{"formula": "amorphous-phase GeSe", "case": "reaction Ge-Ge + HCl → Ge-Cl + H-Ge of one molecule with one Ge-Ge bond, representative 2.5 Å Ge–Ge bond, attacked Ge with 3 Se + 1 Ge neighbours, leaving Ge with 4 Ge at 82°, 107°, 112° to the bond", "xc": "PBE0-D3(BJ) on r²SCAN+rVV10 geometries", "remark": "a learned potential made the glass", "calculated Γ-point band gap of the cell before the molecule is introduced [eV]": 1.97, "calculated Γ-point band gap of the supercell in the pre-reaction complex [eV]": 1.94, "calculated supercell bandgap at the Γ point in the transition state [eV]": 1.80, "calculated Γ-point electronic gap of the cell in the reaction's final state [eV]": 2.17}
{"formula": "dissociation of adsorbed HCl into Cl and H on the mixed Al/Rh-terminated (110) surface of RhAl at a precoverage of 6.9 Cl per nm²", "case": "simulation cell of 1.01 nm² in the surface plane", "xc": "RPBE//rev-vdW-DF2", "remark": "any barrier to entering the layer is left out", "ETS − E(gas-phase reactant) [eV]": 0.57}
{"formula": "tantalum trialuminide (TaAl3)", "sg": "#139", "case": "D0_22 structure, biaxial tension in (001) with ε₁₁ = ε₂₂, σ₃₃ = 0 along the plane normal", "xc": "DFT-r2SCAN", "relative volume change at 0.8% biaxial strain [%]": 1.3, "relative volume change at 2% biaxial strain [%]": 3.2, "relative volume change at 4% biaxial strain [%]": 6.4, "relative volume change at 6% biaxial strain [%]": 9.5, "relative volume change at 8% biaxial strain [%]": 12.5, "relative volume change at 10% biaxial strain [%]": 15.4}
{"formula": "beta-Si3N4", "sg": "P63/m", "case": "C on Si's site next to Hf on Si's site, charge -3, spin 1/2, about C1 symmetry", "xc": "DD-PBE0 on HSE06 geometries", "total spin population on the C atoms [electrons]": 0.52, "total spin population on the Hf atoms [electrons]": 0.06, "total spin population on the N atoms [electrons]": 0.30, "total spin population on the Si atoms [electrons]": 0.12}
{"formula": "gas-phase dissociative electron attachment e⁻ + SiCl3(iPr-amd) → SiCl3 + iPr-amd⁻", "case": "iPr-amd: N,N'-diisopropylacetamidinato", "xc": "r²SCAN-D4//ωB97X-D3(BJ)", "remark": "not checked against measurements", "thermodynamic threshold (T = 0 K) [eV]": 2.10}
{"formula": "InGaZnO4 (R3m) with Re on 11.1% of the In sites (1.4×10²¹ cm⁻³)", "case": "crystal with Ga and Zn in separate layers, periodic array of neutral dopants, at the undoped r2SCAN lattice, no spin-orbit coupling", "xc": "HSE06 on r²SCAN geometries", "remark": "not checked against measurements", "impurity scattering potential for electrons (rms matrix element times cell volume) at q = 0.73 Å⁻¹ and 1.51 eV from the conduction band edge [eV Å³]": 37}
{"formula": "surface-hydroxylated m-HfO2(-111) (2.3 OH_t and 2.3 OH_br per nm²)", "case": "N atom (in C16H40N4Ta; bonded to H, 2 C and Ta; donating an H bond to O) of reacted Ta(NtBu)(NEt2)3 (turned into C16H40N4Ta (with H from the slab, on O)), coverage = 0.57/nm2", "xc": "r²SCAN+rVV10", "remark": "other products may be lower", "N-H bond distance [Å]": 1.05, "minimum bond distance r_min(N–C) [Å]": 1.48, "longest N-C bond distance [Å]": 1.49, "N-Ta bond distance [Å]": 2.26, "H-to-acceptor separation in the H bond donated to oxygen [Å]": 1.68, "vertical position with respect to the top non-H surface atom prior to adsorption [Å]": 1.9}
{"formula": "NiAl", "sg": "Pm-3m", "case": "I trapped at a vacancy of Al", "xc": "RPBE on rescaled r²SCAN geometries", "remark": "not checked against measurements; the lowest interstitial has a host atom off its site, which may take a high barrier to reach; the small cell strains the interstitial, raising its energy; the lone vacancy reconstructs, with one Ni atom moved from its own site to a site of Al", "log₁₀(N_vac/N_host) for a trapped I fraction of 0.5 at T = 100 °C": -82.1, "log₁₀(N_vac/N_host) for a trapped I fraction of 0.5 at T = 400 °C": -44.4, "log₁₀(N_vac/N_host) for a trapped I fraction of 0.5 at T = 800 °C": -26.9}
{"formula": "amorphous In-Ga-Zn-O (In:Ga:Zn = 2:3:1)", "case": "O atom (bonded to 2 In, 1 Ga and 1 Zn; 3.40 Å from the defect) at an O vacancy (charge 0; the missing O was bonded to 2 In and 2 Ga; nearest metals Ga at 1.6 Å, In at 1.8 Å, In at 2.5 Å, Ga at 2.8 Å and Zn at 2.9 Å)", "xc": "DFT-r2SCAN", "remark": "not checked against measurements; a learned potential made the glass; with the core hole its sign may differ", "ΔEB(O 1s, initial state) with respect to the pristine-film O average [eV]": 0.33, "initial-state O 1s core-level binding energy shift relative to the same atom in the defect-free structure [eV]": 0.50}
{"formula": "Ta(CH3)3Cl2* → Ta(CH2)(CH3)2Cl2* + H* step on Si-terminated TaSi2(10-12) at a N(CH3)2 precoverage of 3.9 nm⁻²", "case": "simulation cell of 1.53 nm² in the surface plane", "xc": "harmonic transition-state theory on RPBE//rev-vdW-DF2", "remark": "the surface itself rearranges; the layer rearranges into a higher form than its reference, and a lower one may exist; getting through the layer probably has a higher barrier; may be too fast, as any rise to the separated fragments isn't counted", "log10 of the reactive sticking coefficient at 300 °C, neglecting site blocking by the layer": -49.7}
{"formula": "gaseous GaCl3(PMe3)", "case": "name: trichloro(trimethylphosphine)gallium", "xc": "binary-encounter-Bethe (BEB) theory on Hartree-Fock orbitals with an ωB97M-V threshold", "remark": "this method missed its lab check", "peak total electron-impact ionisation cross-section [Å²]": 23.1}
{"formula": "dissociation of AlH(N(CH3)2)* into Al(N(CH3)2)* and H* on Al/Ru-terminated RuAl(110)", "xc": "RPBE//rev-vdW-DF2", "remark": "the top lies below the separated reactants or products", "energy barrier for the surface reaction from the adsorbed initial state [eV]": 0.06}